Crystal  Space group  System  Theory  Remark  Result
monoclinic (P21/c) ZrO2 with Si on 6.25% of the cation sites  -  clamped to the polar phase's (111) plane at -2% biaxial strain, in its own lowest orientation, one quasi-random Zr30Si2O64 cell  r²SCAN+rVV10  the monoclinic phase is strongly distorted  mass per unit volume 5.690 g cm⁻³; effective frequency of the polar phonons 322 cm^-1
Al  Fm-3m, cubic  randomly placed interstitial B atoms, 12.0 per 100 lattice sites  DFT-PBEsol  -  mass per unit volume 2.70 g cm⁻³; volumetric strain with respect to the ideal crystal with an equal number of sites (error bar of at least 0.5 percentage points) 7.4 %